Ge(100) slab with Br surface coverage of 6.3 atoms per square nanometre, built from the bare p(2×2) surface with buckled dimers (surface area of 1.28 nm² per cell) was studied in r2SCAN+rVV10 (remark: from a provisional projection), where its mean ICOHP of the intact back bonds to Ge before the modification (surface Ge bonded to 1 Br of the added atoms) equals -4.86 eV and its mean ICOHP of the intact back bonds to Ge after the modification (surface Ge bonded to 1 Br of the added atoms) equals -4.97 eV.
Within r2SCAN+rVV10, initially bare Si0.5Ge0.5(100), with buckled dimers (p(2×2)), after adsorbing 0.8 HCl per nm² (1.23 nm² cell) (remark: from a provisional projection; one random arrangement of the alloy) is found to have a mean ICOHP of the intact back bonds to Ge before the modification (surface Si bonded to 1 Cl of the added atoms) of -5.56 eV and a mean ICOHP of the intact back bonds to Ge after the modification (surface Si bonded to 1 Cl of the added atoms) of -5.22 eV.